optB88-vdW+U run on LiCu2AgO4 (space group Pmm2, No. 25) (remark: doubtful: it includes the strain energy of another functional's geometry) finished: energy of mixing from Cu3AgO4 and Li3AgO4 in the Pmmm structure = -75.20 meV/atom